{"compound": "YHfNO2", "space_group": "I212121", "method": "AM05", "remark": "doubtful: it includes the strain energy of another functional's geometry", "ΔEf [eV per atom]": -2.80}
{"compound": "RbZnCoH₆", "space_group": "No. 149", "method": "SevenNet-0+D3(BJ) (machine-learned potential)", "remark": "doubtful: it relaxed to a cell whose proportions differ from the given one's by over 8%", "ΔEf [eV per atom]": -0.17}
{"compound": "Rb3RhClF5", "space_group": "Cm", "method": "HSE", "ΔEf [eV per atom]": -2.35}
{"compound": "ScNi₃B₂", "space_group": "No. 191", "method": "vdW-DF2", "ΔEf [eV per atom]": -0.40}
{"compound": "MgCd2Y3Au2Ag", "space_group": "Amm2", "system": "Amm2 order with 33% unlike pairs", "method": "PET-MAD-S 1.6 (machine-learned potential)", "ΔEf [eV per atom]": -0.64}
{"compound": "FeTi2Si2", "space_group": "Immm", "method": "r²SCAN+rVV10", "remark": "doubtful: it includes the strain energy of another functional's geometry", "ΔEf [eV per atom]": -0.63}
{"compound": "Co5Cu3", "space_group": "Pmm2", "method": "GGA-PBEsol", "ΔEf [eV per atom]": 0.14}
{"compound": "LaCuAl", "space_group": "P-6m2", "method": "r²SCAN", "ΔEf [eV per atom]": -0.32}
{"compound": "Ta3Nb", "space_group": "Cmcm", "method": "mBEEF", "remark": "doubtful: it includes the strain energy of another functional's geometry", "ΔEf [eV per atom]": 0.01}
{"compound": "Be₈HfTa₃", "space_group": "No. 69", "method": "HSE", "ΔEf [eV per atom]": -0.24}
{"compound": "Ag₂Si₃", "space_group": "No. 164", "method": "PET-OMAD-S (machine-learned potential)", "ΔEf [eV per atom]": 0.34}
{"compound": "Cd₂InSn", "space_group": "No. 11", "method": "rMS-RPBEl", "remark": "doubtful: it includes the strain energy of another functional's geometry", "ΔEf [eV per atom]": 0.05}